- Y/Ta co-substituted Pca2₁ Hf₀.₅Zr₀.₅O₂ (Y on 3.12% of cation sites, Ta on 3.12% of cation sites), zero external stress, single Hf₁₅Zr₁₅YTaO₆₄ SQS cell, lowest-lying free (unconstrained) switching path found, 32-f.u. cell: r2SCAN+rVV10 (remark: not checked against measurements) polarization switching barrier 51.8 meV per formula unit
- wurtzite Ga₀.₇₅Sc₀.₂₅N with 2.08% B on the cation sublattice, zero external stress, single Ga₃₅Sc₁₂BN₄₈ SQS cell, lowest-lying free (unconstrained) switching path found, 48-f.u. cell: PBEsol (remark: not checked against measurements) polarization switching barrier 79.6 meV per formula unit
- wurtzite AlN with 16.7% In on the cation sublattice, zero external stress, single Al₄₀In₈N₄₈ SQS cell, concerted ferroelectric switching via layered hexagonal geometry: r2SCAN+rVV10 (remark: not checked against measurements) polarization switching barrier 312.3 meV per formula unit, E_reversed − E_initial (dopants fixed in place) 0.3 meV per formula unit, spontaneous polarization Ps (half the switched charge along c) 130.4 μC/cm2
- polar Pca2₁ HfO₂ containing Al on 6.25% of cation sites together with compensating O-site vacancies on 1.56% of O sites, (001) film, -1% biaxial strain, Hf₃₀Al₂O₆₃ SQS cell, homogeneous polarization switching with polar and spacer layers interchanged: LDA (remark: not checked against measurements) polarization switching barrier 60.6 meV per formula unit, E_reversed − E_initial (dopants fixed in place) 30.0 meV per formula unit, spontaneous polarization Ps (half the switched charge along c) 51.3 μC/cm2
- wurtzite GaN with 16.7% Y on the cation sublattice, (0001) film, 0% biaxial strain, Ga₄₀Y₈N₄₈ SQS cell, homogeneous polarization switching via the h-BN-like structure: r2SCAN (remark: not checked against measurements) polarization switching barrier 439.5 meV per formula unit, E_reversed − E_initial (dopants fixed in place) 2.8 meV per formula unit
- polar Pca2₁ Hf₀.₅Zr₀.₅O₂ containing Ca on 3.12% of cation sites together with compensating O-site vacancies on 1.56% of O sites, ε = +2% (biaxial), (111) film, Zr₁₆Hf₁₅CaO₆₃ SQS supercell, uniform P reversal along the tetragonal-mediated path: r2SCAN+rVV10 (remark: not checked against measurements; the tetragonal structure is no minimum here, so the path may pass by others) polarization switching barrier 31.4 meV per formula unit, E_reversed − E_initial (dopants fixed in place) 9.0 meV per formula unit, spontaneous polarization Ps (half the switched charge along c) 43.2 μC/cm2, out-of-plane spontaneous polarization 24.5 μC/cm2
- polar Pca2₁ Hf₀.₅Zr₀.₅O₂ containing Nd on 12.5% of cation sites together with compensating O-site vacancies on 3.12% of O sites, zero external stress, single Hf₁₄Zr₁₄Nd₄O₆₂ SQS cell, lowest-lying free (unconstrained) switching path found, 32-f.u. cell: PBEsol (remark: not checked against measurements) polarization switching barrier 57.8 meV per formula unit
- polar orthorhombic ZrO₂ with Ce substituting for 6.25% of the cations, ε = 0% (biaxial), (111) film, Zr₃₀Ce₂O₆₄ SQS supercell, uniform P reversal along the tetragonal-mediated path: LDA (remark: not checked against measurements) polarization switching barrier 29.0 meV per formula unit, E_reversed − E_initial (dopants fixed in place) 2.6 meV per formula unit, spontaneous polarization Ps (half the switched charge along c) 53.2 μC/cm2
- wurtzite Ga₀.₇₅Sc₀.₂₅N with 8.33% Y on the cation sublattice, zero external stress, single Ga₃₂Sc₁₂Y₄N₄₈ SQS cell, concerted ferroelectric switching via layered hexagonal geometry: LDA (remark: not checked against measurements) polarization switching barrier 201.2 meV per formula unit, E_reversed − E_initial (dopants fixed in place) 9.0 meV per formula unit
- Y/Ta co-substituted Pca2₁ ZrO₂ (Y on 6.25% of cation sites, Ta on 6.25% of cation sites), ε = -2% (biaxial), (001) film, Zr₂₈Y₂Ta₂O₆₄ SQS supercell, uniform P reversal, oxygen moving across the cation planes via a Pbcm structure: LDA (remark: not checked against measurements) polarization switching barrier 121.3 meV per formula unit, E_reversed − E_initial (dopants fixed in place) -0.5 meV per formula unit, spontaneous polarization Ps (half the switched charge along c) 66.3 μC/cm2
- wurtzite AlN with B on 8.33% of the cation sites, with the dopants confined to every second basal plane, stress-free, Al44B4N48 cell, lowest unconstrained path found for polarization reversal in 48 formula units: LDA (remark: not checked against measurements) polarization switching barrier 87.7 meV per formula unit
- polar orthorhombic (Pca21) HfO2 with In on 12.5% of the cation sites and Ta on 12.5% of the cation sites, stress-free, one quasi-random Hf24In4Ta4O64 cell, lowest unconstrained path found for polarization reversal in 32 formula units: r2SCAN (remark: not checked against measurements; the saddle is unconfirmed) polarization switching barrier 27.5 meV per formula unit
- polar orthorhombic (Pca21) HfO2 with Sc on 6.25% of the cation sites and compensating vacancies on 1.56% of the O sites, (001) film at -3% biaxial strain, one quasi-random Hf30Sc2O63 cell, lowest unconstrained path found for polarization reversal in 32 formula units: LDA (remark: not checked against measurements; the path passes a structure below both polar states) polarization switching barrier 27.6 meV per formula unit
- wurtzite GaN with 50% Sc on the cation sublattice, (0001) film biaxially strained by 0%, one Ga₂₄Sc₂₄N₄₈ SQS, P reversal in 48 f.u., lowest path found, path unconstrained: HSE06 on r2SCAN+rVV10 geometries (remark: not checked against measurements) polarization switching barrier 63.2 meV per formula unit
- polar Pca2₁ ZrO₂ containing Cr on 12.5% of cation sites together with compensating O-site vacancies on 3.12% of O sites, zero external stress, single Zr₂₈Cr₄O₆₂ SQS cell, lowest-lying free (unconstrained) switching path found, 32-f.u. cell: r2SCAN+rVV10 (remark: not checked against measurements; the saddle is unconfirmed) polarization switching barrier 43.9 meV per formula unit
- orthorhombic Pca2_1 Hf₀.₅Zr₀.₅O₂ with Y and Sc on 3.12% and 3.12% of the cation sites and compensating V_O on 1.56% of the O sites, at zero stress, one Hf₁₅Zr₁₅YScO₆₃ SQS realization, spatially uniform switching, roles of polar and spacer layers exchanged: r2SCAN+rVV10 (remark: not checked against measurements; the band's highest image may be no saddle; another path to the same state is lower) polarization switching barrier 105.7 meV per formula unit
- polar Pca2₁ Hf₀.₅Zr₀.₅O₂ containing Mg on 3.12% of cation sites together with compensating O-site vacancies on 1.56% of O sites, (001) film biaxially strained by +2%, one Zr₁₆Hf₁₅MgO₆₃ SQS, P reversal in 32 f.u., lowest path found, path unconstrained: LDA (remark: not checked against measurements; the path passes a structure below both polar states; its saddle is one of uniform reversal) polarization switching barrier 22.8 meV per formula unit
- polar Pca2₁ ZrO₂ containing Gd on 6.25% of cation sites together with compensating O-site vacancies on 1.56% of O sites, (111) film biaxially strained by +2%, one Zr₃₀Gd₂O₆₃ SQS, P reversal in 32 f.u., lowest path found, path unconstrained: LDA (remark: not checked against measurements) polarization switching barrier 2.7 meV per formula unit
- polar Pca2₁ ZrO₂ containing Sc on 6.25% of cation sites together with compensating O-site vacancies on 1.56% of O sites, (111) film, -1% biaxial strain, Zr₃₀Sc₂O₆₃ SQS cell, homogeneous polarization switching with polar and spacer layers interchanged: r2SCAN+rVV10 (remark: not checked against measurements) polarization switching barrier 38.7 meV per formula unit, E_reversed − E_initial (dopants fixed in place) 15.3 meV per formula unit, spontaneous polarization Ps (half the switched charge along c) 52.3 μC/cm2, out-of-plane spontaneous polarization 30.8 μC/cm2
- magnesium- and titanium-codoped wurtzite AlN, with 8.33% and 8.33% of cation sites occupied, respectively, (0001) film biaxially strained by -3%, one Al₄₀Mg₄Ti₄N₄₈ SQS, P reversal in 48 f.u., lowest path found, path unconstrained: r2SCAN+rVV10 (remark: not checked against measurements) polarization switching barrier 90.8 meV per formula unit
- polar orthorhombic (Pca21) Hf0.5Zr0.5O2 with Sn on 6.25% of the cation sites and uncompensated vacancies on 1.56% of the O sites, stress-free, one quasi-random Hf15Zr15Sn2O63 cell, uniform polarization reversal with oxygen crossing the cation planes, through Pbcm: r2SCAN (remark: not checked against measurements) polarization switching barrier 152.9 meV per formula unit, E_reversed − E_initial (dopants fixed in place) 1.9 meV per formula unit, spontaneous polarization Ps (half the switched charge along c) 69.3 μC/cm2
- polar orthorhombic (Pca21) HfO2, (001) film at 0% biaxial strain, uniform polarization reversal with oxygen crossing the cation planes, through Pbcm: LDA (remark: not checked against measurements) polarization switching barrier 168.7 meV per formula unit, spontaneous polarization Ps (half the switched charge along c) 67.4 μC/cm2
- orthorhombic Pca2_1 Hf₀.₅Zr₀.₅O₂ with La and Y on 6.25% and 6.25% of the cation sites and compensating V_O on 3.12% of the O sites, zero pressure, single Hf₁₄Zr₁₄La₂Y₂O₆₂ SQS realization, uniform (no nucleation or domain walls) switching via Pbcm with through-plane O displacement past the cations: PBEsol (remark: not checked against measurements) polarization switching barrier 156.6 meV per formula unit, E_reversed − E_initial (dopants fixed in place) 33.8 meV per formula unit, spontaneous polarization Ps (half the switched charge along c) 70.5 μC/cm2
- polar orthorhombic (Pca21) Hf0.5Zr0.5O2 with Y on 6.25% of the cation sites, Sc on 6.25% of the cation sites and compensating vacancies on 3.12% of the O sites, stress-free, one quasi-random Hf14Zr14Y2Sc2O62 cell, uniform polarization reversal with the polar and spacer layers swapping roles: PBEsol (remark: not checked against measurements; the polar phase is strongly distorted) polarization switching barrier 40.4 meV per formula unit, E_reversed − E_initial (dopants fixed in place) 36.0 meV per formula unit, spontaneous polarization Ps (half the switched charge along c) 36.5 μC/cm2